Computed values

orthorhombic GeZr2O6 [C222, No. 21] by DFT (PBE) → orientationally averaged electronic relative permittivity εr,∞ 2.759, long-wavelength index of refraction (isotropic average) 1.661
rhombohedral ordered Mg0.5Cd0.5Se [R3m, No. 160] by DFT (PBE) (remark: doubtful) → orientationally averaged electronic relative permittivity εr,∞ 5.922, long-wavelength index of refraction (isotropic average) 2.434